First-principles data

Crystal & Space group & Theory & Average DOS within approximately ±0.4 eV of the Fermi level [states/eV per atom] \\
\hline
Pt3Ge & I4/mcm & r2SCAN meta-GGA & 0.349 \\